Simulation summary

PBEsol gives the (010) surface of NbCrTe5 (P21/m) (5.7 Å film) a specific surface energy of 0.7 J/m^2.

HSE06 gives the (010) surface plane of monoclinic strontium tungsten oxide (P2/c, #13) (17.3 Å thick) (remark: doubtful: it includes the strain energy of another functional's geometry) a specific surface energy of 0.4 J/m^2.

SevenNet-l3i5 (machine-learned potential) predicts that the (001) surface plane of monoclinic PdAuCu3 (C2/c, #15) (6.5 Å thick) has a specific surface energy of 1.1 J/m^2.

r²SCAN+SOC predicts that the (110) surface plane of cubic MgHfCuZn (F-43m, #216) (9.0 Å thick) (remark: doubtful: it includes the strain energy of another functional's geometry) has a specific surface energy of 1.6 J/m^2.

r²SCAN+SOC gives the (10-10) surface of Sc6PtTe2 (P-62m) (13.4 Å film) (remark: doubtful: it includes the strain energy of another functional's geometry) a specific surface energy of 0.8 J/m^2.

PET-MAD-S 1.6 (machine-learned potential) gives the (001) surface plane of monoclinic Na5InS4 (P2_1/m, #11) (15.6 Å thick) a specific surface energy of 0.4 J/m^2.

HSE06 predicts that the (11-20) surface plane of trigonal KNaTeBr6 (P312, #149) (11.0 Å thick) (remark: doubtful: it includes the strain energy of another functional's geometry) has a specific surface energy of 0.2 J/m^2.

PBEsol predicts that the (110) surface plane of Heusler V3Al (4.2 Å thick) has a specific surface energy of 2.3 J/m^2.

PBEsol gives the (110) surface of Mn5FeCo4 (P4/mmm) (7.9 Å film) (remark: doubtful) a specific surface energy of 2.7 J/m^2.

r2SCAN predicts that the (110) surface of MgFeIr2 (Fm-3m) (4.3 Å film) (remark: doubtful) has a specific surface energy of 2.0 J/m^2.

r²SCAN+SOC predicts that the (100) surface plane of tetragonal LaScIn (P4/nmm, #129) (9.4 Å thick) (remark: doubtful: the cells may differ in a second way, such as a distortion that only some of them made, so their differences needn't come from the stated change) has a specific surface energy of 1.0 J/m^2.

r2SCAN gives the (110) surface plane of orthorhombic Co4Ni3 (Immm, #71) (6.0 Å thick) a specific surface energy of 2.2 J/m^2.

MACE-MPA-0 (machine-learned potential) gives the (0001) surface plane of rhombohedral YLuO3 (R-3, #148) (19.8 Å thick) a specific surface energy of 1.4 J/m^2.

SevenNet-l3i5 (machine-learned potential) predicts that the (100) surface of Nb5Au (Cmmm) (9.2 Å film) has a specific surface energy of 1.5 J/m^2.

mBEEF predicts that the (100) surface plane of monoclinic Pd8AuZn2 (C2/m, #12) (13.1 Å thick) (remark: doubtful: it includes the strain energy of another functional's geometry) has a specific surface energy of 1.5 J/m^2.

r2SCAN gives the (10-10) surface plane of trigonal MgSc2SnO6 (P-3m1, #164) (5.8 Å thick) a specific surface energy of 0.9 J/m^2.

OFR2 gives the (10-10) surface plane of hexagonal Ga3Bi (P6_3/mmc, #194) (17.1 Å thick) (remark: doubtful: it includes the strain energy of another functional's geometry) a specific surface energy of 0.3 J/m^2.

r2SCAN predicts that the (11-20) surface plane of hexagonal ScNbN2 (P6_3/mmc, #194) (7.6 Å thick) has a specific surface energy of 3.1 J/m^2.

PBEsol predicts that the (101) surface plane of tetragonal Pd4As (P-42_1c, #114) (7.6 Å thick) has a specific surface energy of 1.6 J/m^2.

EAM (force field) gives the (110) surface plane of tetragonal Ti3Fe2Pd (P4/mmm, #123) (10.1 Å thick) a specific surface energy of 1.7 J/m^2.

r2SCAN gives the (100) surface plane of tetragonal La2NBi (P4/nmm, #129) (4.8 Å thick) a specific surface energy of 0.7 J/m^2.

HISS gives the (010) surface plane of monoclinic Zr4ZnIn (C2/m, #12) (7.8 Å thick) (remark: doubtful: it includes the strain energy of another functional's geometry) a specific surface energy of 1.7 J/m^2.

PET-OMat-S (machine-learned potential) predicts that the (11-20) surface of PdNi7 (R-3m) (6.3 Å film) has a specific surface energy of 2.1 J/m^2.

HSE06 gives the (010) surface plane of orthorhombic Sc3P (Pnma, #62) (4.1 Å thick) (remark: doubtful: it includes the strain energy of another functional's geometry) a specific surface energy of 1.6 J/m^2.

HSEsol gives the (10-11) surface of AlB2-type MgB2 (P6/mmm) (8.5 Å film) (remark: doubtful: it includes the strain energy of another functional's geometry) a specific surface energy of 2.1 J/m^2.

vdW-DF-cx gives the (100) surface plane of orthorhombic KPbF2Br (Cmcm, #63) (11.9 Å thick) (remark: doubtful: it includes the strain energy of another functional's geometry) a specific surface energy of 0.5 J/m^2.

LDA predicts that the (110) surface plane of tetragonal Y2ZnIn (P4/mmm, #123) (12.7 Å thick) (remark: doubtful: it includes the strain energy of another functional's geometry) has a specific surface energy of 1.2 J/m^2.

PET-MAD-S 1.6 (machine-learned potential) gives the (100) surface plane of tetragonal Mg2LaSnGe (I4mm, #107) (8.8 Å thick) a specific surface energy of 1.1 J/m^2.

HSEsol predicts that the (110) surface plane of cubic CaAg2In (Fm-3m, #225) (7.3 Å thick) (remark: doubtful: it includes the strain energy of another functional's geometry) has a specific surface energy of 0.8 J/m^2.

HSE06 gives the (010) surface plane of monoclinic Zr3MoC2N2 (Cm, #8) (8.0 Å thick) (remark: doubtful: it includes the strain energy of another functional's geometry) a specific surface energy of 2.7 J/m^2.

HSE06 gives the (101) surface plane of tetragonal PtAu (P4/nmm, #129) (10.6 Å thick) (remark: doubtful: it includes the strain energy of another functional's geometry) a specific surface energy of 1.3 J/m^2.

PET-OMat-S (machine-learned potential) gives the (001) surface of Zr2N (I41/amd) (11.9 Å film) a specific surface energy of 1.6 J/m^2.